First-principles data

Within HSE06, orthorhombic Cs2SiP2 [Ibam] is found to have a calculated least direct gap of 2.42 eV.

Within r²SCAN, beta-sodium gallate is found to have a net magnetic moment of 0.0 μB per atom.

Within r²SCAN, orthorhombic Dy3Ni2Ga3 [Cmcm] (remark: 4f moments left out) is found to have a net magnetic moment of 0.0 μB per atom.

MnNi4Al3 [R-3m] was studied in r²SCAN, where its shear modulus equals 61 GPa and its Young's modulus equals 163 GPa.